Simulation summary

Within PBEsol, a (110) slab of Co₄NiIn₅ (space group P4/mmm) (6.5 Å film) is found to have an E_vac − EF of 4.6 eV.
A (101̄0) slab of LaRu₂NiGa₄ (space group R3̄m) (3.6 Å film) was studied in HSE06, where its calculated band-gap energy equals 0.0 eV.